[LDA] RhTeS2 in C2/m, No. 12: DOS within ~0.4 eV of EF = 0.333 states/eV per atom